DFT results

ordered Mg0.125Zn0.875Se (F-43m), germanium incorporated on the selenium sublattice, ordered alloy, 16e site, 4 Zn neighbours at a mean 2.47 Å / r2SCAN with HSE06 band edges (remark: may be too deep; such peaks were too low in GaN) / PL band maximum ħω_max for radiative capture of a CBM electron in charge state +1: 1.08 eV
wurtzite aluminium nitride, nitrogen vacancy defect next to silicon incorporated on the aluminum sublattice, spin-polarized, total moment 1 μB at charge state +1 and 0 μB at charge state 0 / HSE06 hybrid DFT (remark: such values missed their lab check) / E(q = +1, Req of q = 0) − E(q = +1, Req of q = +1): 0.80 eV / Huang–Rhys factor on the q = +1 potential energy surface, starting from the q = 0 structure: 16 / effective mode energy in charge state +1, one-dimensional +1/0 configuration coordinate: 44 meV / E(q = 0, Req of q = +1) − E(q = 0, Req of q = 0): 0.76 eV / Huang–Rhys factor on the q = 0 potential energy surface, starting from the q = +1 structure: 14 / effective mode energy in charge state 0, one-dimensional +1/0 configuration coordinate: 46 meV